{"formula": "Cs3AlGe2O7", "sg": "C2/c", "case": "holes", "xc": "HSE06+SOC", "remark": "The holes are so heavy that they may hop rather than move in bands, which the calculation assumes", "largest ratio of power factor to scattering time at 600 K [×10¹⁰ W/(m K² s)]": 4.0, "largest ratio of power factor to scattering time at 900 K [×10¹⁰ W/(m K² s)]": 3.9}
{"formula": "Ni-Ir compound NiIr3", "sg": "Pmmm, no. 47", "xc": "r²SCAN+SOC", "orbital moment μL of Ni for spins parallel to the c axis [μ_B]": 0.013, "local orbital moment on Ni for spin quantisation along the a axis [μ_B]": -0.013}
{"formula": "Zr-Ir compound Zr2Ir", "sg": "I4/mcm, no. 140", "xc": "r2SCAN meta-GGA", "electric field gradient Vzz at Ir [×10²¹ V/m²]": -15.5, "(Vxx − Vyy)/Vzz at the Ir site": 0.00}
{"formula": "CaLaIrO6 (calcium lanthanum iridium oxide)", "sg": "P-31c, no. 163", "case": "Ir-193 Moessbauer spectrometry", "xc": "r2SCAN meta-GGA", "iridium quadrupole splitting Δ [mm/s]": 1.66, "electric field gradient Vzz at Ir [×10²¹ V/m²]": 10.7, "(Vxx − Vyy)/Vzz at the Ir site": 0.00}
{"formula": "Sc3RhN (scandium rhodium nitride)", "sg": "Cmcm, no. 63", "xc": "r2SCAN meta-GGA", "Sc 3d projected DOS at the Fermi level (states/eV per Sc atom)": 0.51, "Rh 4d projected DOS at the Fermi level (states/eV per Rh atom)": 0.13, "N 2p projected DOS at the Fermi level (states/eV per N atom)": 0.027}
{"formula": "Ti6InGa", "sg": "P-6m2", "xc": "r2SCAN meta-GGA", "Weiss temperature θW [K]": -437}
{"formula": "Ba-Fe-Zn-Ga compound BaFeZnGa2", "sg": "P4/mmm, no. 123", "xc": "r2SCAN meta-GGA", "lowest magnon velocity [km/s]": 180}
{"formula": "Co5Ir", "sg": "Cmmm", "case": "193Ir Mössbauer spectrum", "xc": "r2SCAN meta-GGA", "iridium quadrupole splitting Δ [mm/s]": 0.22, "electric field gradient Vzz at Ir [×10²¹ V/m²]": 1.36, "(Vxx − Vyy)/Vzz at the Ir site": 0.48}
{"formula": "Fe-Ga compound Fe3Ga2", "sg": "R-3m, no. 166", "xc": "r²SCAN+SOC", "orbital moment μL of Fe for spins parallel to the c axis [μ_B]": 0.053, "local orbital moment on Fe for spin quantisation along the a axis [μ_B]": 0.055}
{"formula": "Ba-Mg-Ga compound Ba8MgGa2", "sg": "Imm2, no. 44", "xc": "r2SCAN meta-GGA", "magnitude of e²qQ/h at the Ga site [MHz]": 12.3, "highest Ga NQR frequency [MHz]": 6.57}
{"formula": "Rb4NaHg3F12 (rubidium sodium mercury fluoride)", "sg": "Im-3m, no. 229", "xc": "r2SCAN meta-GGA", "electric field gradient Vzz at Hg [×10²¹ V/m²]": -10.1}
{"formula": "amorphous Ga12Se74Te14", "xc": "r2SCAN meta-GGA", "static dielectric constant ε0": 13.650}
{"formula": "CaH2P4O12", "sg": "P21/c, no. 14", "case": "at 300 K", "xc": "r2SCAN meta-GGA", "median phonon lifetime (heat-carrying modes) [ps]": 7.2}
{"formula": "MgPtSn2", "sg": "P21/m", "xc": "r2SCAN meta-GGA", "electric field gradient Vzz at Pt [×10²¹ V/m²]": 1.87, "(Vxx − Vyy)/Vzz at the Pt site": 0.41}
{"formula": "TaIrGa", "sg": "P-6m2", "case": "193Ir Mössbauer spectrum", "xc": "r2SCAN meta-GGA", "iridium quadrupole splitting Δ [mm/s]": 1.77, "electric field gradient Vzz at Ir [×10²¹ V/m²]": 11.5, "(Vxx − Vyy)/Vzz at the Ir site": 0.00}
{"formula": "Rb2Na3ReO6 (rubidium sodium rhenium oxide)", "sg": "C2/m, no. 12", "case": "native rubidium interstitial, in the growth that favours it most", "xc": "r²SCAN with HSE06 band edges", "remark": "further charges may be stable", "defect formation energy ΔHD,q (q = +1, EF = EV) [eV]": -1.72}
{"formula": "La-Ni-Rh compound La3Ni8Rh", "sg": "R-3m, no. 166", "xc": "r²SCAN+SOC", "magnetocrystalline anisotropy constant [MJ/m³]": 0.12, "magnetocrystalline anisotropy (MCA) [meV per magnetic atom]": 0.017}
{"formula": "Mg3WN4 (magnesium tungsten nitride)", "sg": "Pmn21, no. 31", "case": "tungsten antisite on the nitrogen site, site 2a at 0 0.83 0.14", "xc": "HSE06 hybrid DFT", "remark": "further charges may be stable", "Ec − ε(+1/+2) [eV]": 2.33, "Ec − ε(-2/-1) [eV]": 0.76}
{"formula": "tetragonal BTO", "sg": "P4mm, no. 99", "case": "hafnium at the barium position", "xc": "r²SCAN with HSE06 band edges", "remark": "further charges may be stable; By its imaginary polar vibration the perfect crystal would distort at 0 K, and these numbers are for the undistorted form", "ε(+1/+2) − Ev [eV]": 3.31, "ε(0/+1) − Ev [eV]": 3.31}
{"formula": "Ag2VO2(AsO4)", "sg": "P-1, no. 2", "case": "arsenic antisite on the vanadium site, in the growth that favours it most", "xc": "r²SCAN with HSE06 band edges", "remark": "further charges may be stable", "defect formation enthalpy with the Fermi energy at midgap [eV]": 0.86}
{"formula": "LaAuInGa2", "sg": "Imm2", "xc": "r2SCAN meta-GGA", "electric field gradient Vzz at Au [×10²¹ V/m²]": -4.99, "(Vxx − Vyy)/Vzz at the Au site": 0.45}
{"formula": "SrMg2Sb2 (strontium magnesium antimonide)", "sg": "P-3m1, no. 164", "case": "manganese at the magnesium position, in the growth that favours it most", "xc": "r²SCAN+rVV10 with HSE06 band edges", "defect formation energy ΔHD,q (q = +2, EF = EV) [eV]": 0.79, "defect formation energy ΔHD,q (q = 0, EF = EV) [eV]": 0.12}
{"formula": "Ca8PtAg2", "sg": "Cm", "xc": "r2SCAN meta-GGA", "electric field gradient Vzz at Pt [×10²¹ V/m²]": 5.30, "(Vxx − Vyy)/Vzz at the Pt site": 0.03}
{"formula": "K2Ba3Cu2Sb2S10", "sg": "C2/m", "xc": "r²SCAN+rVV10 and r²SCAN", "effective mass of the hole polaron [m_0]": 7.9}